With rVV10, we obtain for Sb3S2 [I4/mmm, #139] a DOS near EF (about ±0.2 eV) of 0.352 states/eV per atom. Calculations on MgHf2Ti [P4/mmm, #123] with DFT (LDA) yield a DOS near EF (about ±0.2 eV) of 0.895 states/eV per atom and an average band velocity magnitude at EF of 2.948 10⁵ m/s. With DFT-PBEsol, we obtain for Ir2CuAl [P4mm] a B0 of 246 GPa. With SevenNet-l3i5 (machine-learned potential), we obtain for VRuCo2 [P4/mmm, #123] a largest normal-mode wavenumber at the simulation cell's Brillouin-zone center of 298.4 1/cm. Calculations on VB2 [R-3m, #166] with r2SCAN+rVV10 yield a DOS near EF (about ±0.2 eV) of 0.483 states/eV per atom and an average band velocity magnitude at EF of 4.351 10⁵ m/s. With DFT-HSE06, we obtain for PbCd2ZnSe4 [Pm, #6] (under biaxial strain of +2.4% in the (001) plane) (remark: without LO-TO splitting) a highest optical phonon frequency at Γ of 207 1/cm. With mBEEF, we obtain for Mg2SSe [R-3m] (at 2.5 GPa) a volume of 18.2 Å³ per atom. Calculations on CsY2TlS4 [P-6m2, #187] with DFT-HSE06 yield a theoretical Eg (direct) of 3.500 eV. With CAM-B3LYP, we obtain for CaVZnF6 [P312] (+2.4% biaxial strain in the (0001) plane) a volume of 13.5 Å³ per atom. With PBE0, we obtain for B-V2O5 [C2/c] a largest normal-mode wavenumber at the simulation cell's Brillouin-zone center of 1025 1/cm. Calculations on Ni3Si [Pm-3m, #221] (under uniaxial strain of +2% in the [110] direction) with GFN1-xTB (tight binding) (remark: without LO-TO splitting) yield a highest optical phonon frequency at Γ of 160 1/cm. Calculations on β-Sn [I41/amd, #141] (under biaxial strain of -2% in the (110) plane) with DFT-PBEsol yield a bulk resistivity at room temperature of 8.6 μΩ cm. When unstrained Sn (I41/amd) is measured, the resistivity is 12 μΩ cm (293 K).